DFT results

[optB88-vdW//r2SCAN+rVV10] amorphous SiO2 with 4.1 OH per 100 Å² of surface, reaction O-H* + HfCl4 → O-HfCl3* + HCl at a full inhibitor layer of butyl(dimethylamino)dimethylsilane (bound by SiMe2(nBu)(NMe2) + H* → SiC6H15* + C2H7N; 2.1 per nm²), 1.45 nm² cell (remark: not checked against measurements; one patch of a glass that a learned potential made; the slab has a lower form): energy change of reaction from isolated reactants to adsorbed products = -0.24 eV
[RPBE//rev-vdW-DF2] reaction Ir(MeCp)(chd)* → Ir(cyclo[C(CH2)CHCHCHCH])(chd)* + H* on Ir(211), chd: 1,3-cyclohexadiene (remark: this method puts whole depositions too far uphill; a pose with a barely broken bond is lower): reaction energy relative to isolated adsorbed species, without coadsorbate interactions = -0.93 eV
[r2SCAN+rVV10] amorphous TiO2 with 4.1 OH per nm², reaction O-H* + HfCl4 → O-HfCl3* + HCl at a full inhibitor layer of 3-hexyne (bound by hexyne + H* → C6H11*; 2.7 per nm²), 1.46 nm² cell (remark: not checked against measurements; one patch of a glass that a learned potential made): energy change of reaction from isolated reactants to adsorbed products = -0.98 eV
[rev-vdW-DF2] dissociation step *Si(CH3)2(CHCH2) → *Si(CH3)2 + *CH2CH on the (111) facet of Cu (remark: not checked against measurements): reaction energy relative to isolated adsorbed species, without coadsorbate interactions = 0.92 eV